Computed values

MnPt14Pd [No. 123], neutral Pd antisite on the Pt site (Pd_Pt) (site 2 of 5), 32-atom cell, from the pure elements / PET-OMat-S (machine-learned potential) / defect formation enthalpy ΔHf: -0.2 eV
K2TlSbCl6 [No. 146], neutral K vacancy (V_K) (site 2 of 2), 30-atom cell, from the pure elements / mBEEF (remark: doubtful: it includes the strain energy of another functional's geometry) / defect formation enthalpy ΔHf: 4.5 eV
In5GaAs2Sb4 [No. 1], neutral Ga antisite on the Sb site (Ga_Sb) (site 4 of 4), 36-atom cell, from the pure elements / PET-MAD-S 1.6 (machine-learned potential) / defect formation enthalpy ΔHf: 1.3 eV
La2Zn5Al3 [No. 115], neutral Al vacancy (V_Al) (4-fold site), 40-atom cell, from the pure elements / MACE-MPA-0 (machine-learned potential) / defect formation enthalpy ΔHf: 1.1 eV
Sc6InS4 [No. 11], neutral In self-interstitial (In_i), 44-atom cell, from the pure elements / r2SCAN meta-GGA / defect formation enthalpy ΔHf: 3.5 eV
ordered LaPd2In0.5Al1.5 [No. 21], neutral Al antisite on the La site (Al_La), 30-atom cell, from the pure elements / r2SCAN meta-GGA (remark: doubtful) / defect formation enthalpy ΔHf: 2.9 eV
ZrPt6Cu [P4/mmm], neutral Cu-on-Pt antisite (next to 4 Cu and 8 Pt), 32-atom cell, from the pure elements / PET-MAD-S 1.6 (machine-learned potential) / defect formation enthalpy ΔHf: 0.1 eV
U3Ru2NiAl3 [No. 157], neutral H interstitial defect (H_i), 27-atom cell, from the pure elements / r2SCAN meta-GGA (remark: doubtful: it includes the strain energy of another functional's geometry) / defect formation enthalpy ΔHf: -0.2 eV
BaYMnS4 [P21/m], neutral Y-on-Mn antisite, 28-atom cell, from the pure elements / DFT (PBEsol) / defect formation enthalpy ΔHf: -2.0 eV
NaAlSe2 [No. 122], neutral Se vacancy (V_Se), 32-atom cell, from the pure elements / DFT-LDA (remark: doubtful: it includes the strain energy of another functional's geometry) / defect formation enthalpy ΔHf: 3.1 eV
V3W [No. 225], neutral H interstitial defect (H_i), 32-atom cell, W-rich / r2SCAN meta-GGA / defect formation enthalpy ΔHf: -0.3 eV
WTiO4 [No. 4], neutral O vacancy (V_O) (site 4 of 4), 24-atom cell, from the pure elements / HSE06 hybrid DFT (remark: doubtful: it includes the strain energy of another functional's geometry) / defect formation enthalpy ΔHf: 4.8 eV
AcMnOTe2 [No. 12], neutral Ac self-interstitial (Ac_i), 30-atom cell, from the pure elements / DFT (PBEsol) (remark: not the ground state) / defect formation enthalpy ΔHf: 1.4 eV
Si5C [No. 10], neutral Si vacancy (V_Si) (site 5 of 5), 48-atom cell, Si-rich / HSE06 hybrid DFT (remark: doubtful: it includes the strain energy of another functional's geometry) / defect formation enthalpy ΔHf: 1.7 eV
NbSnPt2S8 [No. 12], neutral Pt antisite on the S site (Pt_S) (site 2 of 4), 24-atom cell, from the pure elements / r2SCAN+rVV10 / defect formation enthalpy ΔHf: 1.5 eV
Sc3Ir2NiSn3 [No. 157], neutral Sc antisite on the Ir site (Sc_Ir), 27-atom cell, from the pure elements / DFT (PBEsol) (remark: doubtful) / defect formation enthalpy ΔHf: 2.0 eV
Ti5Ru4Al [No. 123], neutral Ti antisite on the Al site (Ti_Al), 40-atom cell, from the pure elements / DFT (PBEsol) (remark: doubtful) / defect formation enthalpy ΔHf: 0.1 eV
keatite (silicon dioxide), neutral O vacancy (V_O) (site 3 of 3), 36-atom cell, O-rich / r2SCAN meta-GGA / defect formation enthalpy ΔHf: 5.7 eV
Ga7PAs5Sb [No. 8], neutral As vacancy (V_As) (site 2 of 5), 42-atom cell, from the pure elements / DFT (PBEsol) (remark: doubtful) / defect formation enthalpy ΔHf: 3.2 eV
ZrTa4C5 [No. 139], neutral Zr vacancy (V_Zr), 50-atom cell, from the pure elements / DFT (PBEsol) / defect formation enthalpy ΔHf: 6.1 eV
ordered NbAs0.25P0.75 [No. 25], neutral As vacancy (V_As) (site 1 of 2), 32-atom cell, from the pure elements / PET-MAD-S 1.6+D3(BJ) (machine-learned potential) / defect formation enthalpy ΔHf: 3.7 eV
Ge5Si5C2 [P1], neutral Ge vacancy (site 2 of 5), 48-atom cell, from the pure elements / r2SCAN+SOC (remark: doubtful: it includes the strain energy of another functional's geometry) / defect formation enthalpy ΔHf: 1.2 eV
Ta7Ir [No. 200], neutral Ta vacancy (V_Ta) (14-fold site), 32-atom cell, Ta-rich / r2SCAN+SOC / defect formation enthalpy ΔHf: 3.6 eV
gallium tantalate [No. 30], neutral Ta antisite on the Ga site (Ta_Ga), 24-atom cell, from the pure elements / r2SCAN meta-GGA / defect formation enthalpy ΔHf: -0.3 eV